Simulation summary

La on Hf's site next to S on O's site in monoclinic HfO2 (P21/c) (charge 0, spin 1/2, on the O site with 3 Hf at a mean 2.08 Å, about C1 symmetry, nucleus: Hf with 6 O at 2.05 to 2.20 Å and 1 S at 2.49 Å, 2.49 Å from the atom with the most spin) was studied in HSE06 (remark: this charge is never the stable one; the isotropic part lacks core polarization), where its isotropic ¹⁷⁷Hf hyperfine coupling a equals -11.8 MHz and its axial ¹⁷⁷Hf hyperfine coupling b (A∥ = a + 2b) equals -0.63 MHz.